First-principles data

Crystal & System & Method & Remark & Result \\
\hline
amorphous InGaZnO4 & Ga atom (bonded to 4 O; to 5 O without the defect; 3.01 Å from the defect) at an O vacancy holding one H (charge +1; as H on metal; the missing O was bonded to 1 Ga and 3 Zn; nearest metals Zn at 1.8 Å, Zn at 1.9 Å, Zn at 2.6 Å, Ga at 3.0 Å and In at 3.4 Å) & r²SCAN & such values missed their lab check; a learned potential made the glass & ⁷¹Ga quadrupolar coupling constant C_Q -23.0 MHz; asymmetry η$_Q$ of the quadrupole coupling tensor 0.72 \\
a-In–Ga–Zn–O with cation ratio In:Ga:Zn = 1:3:2 & Ga atom (bonded to 5 O; 3.93 Å from the defect) at an O vacancy holding one H (charge +1; as H on metal; the missing O was bonded to 1 Ga and 3 Zn; nearest metals Ga at 1.7 Å, Zn at 2.1 Å, Zn at 2.1 Å, Zn at 2.3 Å and Ga at 3.0 Å) & HSE06 on r2SCAN geometries & such values missed their lab check; a learned potential made the glass & ⁷¹Ga quadrupolar coupling constant C_Q 34.5 MHz \\
amorphous Ga$_2$O$_3$ (a-Ga$_2$O$_3$) & Ga atom (bonded to 4 O; 2.39 Å from the defect) at an O vacancy holding two H (charge +2; as one H on metal and a hydroxyl; the missing O was bonded to 3 Ga; nearest metals Ga at 1.8 Å, Ga at 1.8 Å, Ga at 2.6 Å, Ga at 3.1 Å and Ga at 3.5 Å) & r²SCAN & such values missed their lab check; a learned potential made the glass & ⁷¹Ga quadrupolar coupling constant C_Q -19.5 MHz; asymmetry η$_Q$ of the quadrupole coupling tensor 0.70 \\
amorphous In-Ga oxide (In:Ga = 1:1) & Ga atom (neighbours O at 1.82, 1.82 and 1.97 Å; H at 1.54 Å; nearest metal Ga at 2.91 Å; 1.54 Å from the defect) at an O vacancy holding two H (charge 0; as two H on metals; the missing O was bonded to 1 In and 2 Ga; nearest metals Ga at 1.9 Å, Ga at 2.0 Å, In at 2.2 Å, In at 3.5 Å and Ga at 3.7 Å) & LAK on r2SCAN geometries & such values missed their lab check; a learned potential made the glass & ⁷¹Ga quadrupolar coupling constant C_Q 31.1 MHz; asymmetry η$_Q$ of the quadrupole coupling tensor 0.19 \\
a-In–Ga–Zn–O with cation ratio In:Ga:Zn = 1:1:2 & Ga atom (with a share of the trapped electrons; neighbours O at 1.87, 1.88 and 1.89 Å; nearest metal Ga at 2.55 Å; 1.83 Å from the defect) at an O vacancy (charge 0; the missing O was bonded to 2 Ga and 1 Zn; nearest metals Ga at 1.5 Å, Ga at 1.8 Å, Ga at 3.2 Å, Zn at 3.3 Å and Zn at 3.4 Å) & r²SCAN & such values missed their lab check; a learned potential made the glass; includes a lasting rearrangement of the glass & ⁷¹Ga quadrupolar coupling constant C_Q 12.2 MHz; asymmetry η$_Q$ of the quadrupole coupling tensor 0.35 \\
a-In–Ga–Zn–O with cation ratio In:Ga:Zn = 2:2:1 & Ga atom (bonded to 5 O at 1.85 to 2.04 Å) (the higher in coupling of 2 such), pristine structure from quench run 6 & HSE06 on r2SCAN geometries & such values missed their lab check; a learned potential made the glass; the sign means little, as η is near 1 & ⁷¹Ga quadrupolar coupling constant C_Q -17.4 MHz \\
amorphous In-Ga-Zn oxide (In:Ga:Zn = 2:3:1) & Ga atom (bonded to 5 O; 2.63 Å from the defect) at an O vacancy (charge +2; the missing O was bonded to 1 In and 2 Ga; nearest metals In at 2.1 Å, Ga at 2.3 Å, Ga at 2.5 Å, Ga at 2.6 Å and Ga at 3.5 Å) & LAK on r2SCAN geometries & such values missed their lab check; a learned potential made the glass; the sign means little, as η is near 1 & ⁷¹Ga quadrupolar coupling constant C_Q -6.2 MHz \\
amorphous In-Ga mixed oxide with a molar In-to-Ga ratio of 1:5 & Ga atom (bonded to 4 O; 3.95 Å from the defect) at an O vacancy holding two H (charge 0; as two H on metals; the missing O was bonded to 1 In and 3 Ga; nearest metals Ga at 2.1 Å, Ga at 2.1 Å, In at 2.3 Å, Ga at 2.8 Å and In at 3.5 Å) & r²SCAN & such values missed their lab check; a learned potential made the glass & ⁷¹Ga quadrupolar coupling constant C_Q -18.9 MHz; asymmetry η$_Q$ of the quadrupole coupling tensor 0.37 \\